Computed values

At the DFT (PBEsol) level, Mo2ZnO4 (space group No. 2) shows a near-Fermi-level density of states (DOS, window half-width ≈ 0.4 eV) of 0.343 states/eV per atom. At the HSEsol+SOC level, a freestanding sheet of HBiSe2O6 (space group No. 9) (3-layer slab) shows a computed energy gap of 3.7 eV. At the PET-OMat-S (machine-learned potential) level, Hf4Zr2CN5 (space group C2/m) shows a lowest optical-branch frequency at the BZ center (negative for an imaginary mode) of 108.9 cm⁻¹. At the rev-vdW-DF2 level, a Ta atom occupying a Ti lattice site in TiPtS4 (space group No. 164) (substituted fraction x = 1/4) shows a near-Fermi-level density of states (DOS, window half-width ≈ 0.4 eV) of 0.294 states/eV per atom. According to SevenNet-l3i5 (machine-learned potential), Cs2AlHF4 (space group No. 123) has a mean atomic volume of 22 Å3/atom. At the HSE06 hybrid DFT level, the (010) surface of Zr2CoGa (space group P21/m) (3.7 Å film) shows a computed energy gap of 0.0 eV. According to r2SCAN+rVV10, a Br atom occupying a S lattice site (site 1 of 3) in HfPt2S3Se3 (space group No. 156) (substituted fraction x = 1/12) (remark: doubtful: the cell isn't fully relaxed) has a computed largest spacing between adjacent energy levels near the Fermi level of 0.215 eV and a computed HOMO-LUMO energy gap ΔEHL of 0.000 eV. According to MACE-MPA-0+D3(BJ) (machine-learned potential), MgHfN2 (space group No. 166) has a heat of formation of -1.7 eV atom⁻¹. At the r2SCAN meta-GGA level, the (100) surface of YFe4Si2 (space group P42/mnm) (7.0 Å film) shows a near-Fermi-level density of states (DOS, window half-width ≈ 0.2 eV) of 0.514 states/eV per atom, a spin polarization near the Fermi level of -22.03 % and a largest single-site spin moment (m_max) of 2.932 μ_B. According to r2SCAN meta-GGA, Ti4Al3 (space group P63/m) has a mean atomic volume of 16 Å3/atom. According to GW (G0W0@PBEsol), neutral S on the Te site (site 2 of 2) in ordered PbS0.25Se0.25Te0.5 (space group No. 10) (supercell of 32 atoms) has a computed largest spacing between adjacent energy levels near the Fermi level of 0.757 eV and a computed HOMO-LUMO energy gap ΔEHL of 0.757 eV. At the r2SCAN+rVV10 level, Sc2NiCu6(100) (space group No. 12) (10.9 Å thick) shows an E_surf of 2.2 J/m^2.